DFT-PBEsol run on Al-site Ti at the [11̄0] symmetric tilt Σ3 (112) grain boundary in CsCl-type RhAl, Γ = 1/0.87 atoms/nm² (remark: not checked against measurements) finished: minimum segregation energy over all sites, relative to a substitutional site in bulk RhAl (negative if bound) = -0.21 eV